Computed values

compound, symmetry, method, average volume per atom [Å3/atom]
Na2Be4(B2O5)(BO3)2, P1, PBE0, 10